Calculated properties

We ran r2SCAN+U on Fe4W2O9 (space group Cc) and found that its formation energy is -1.7 eV/atom.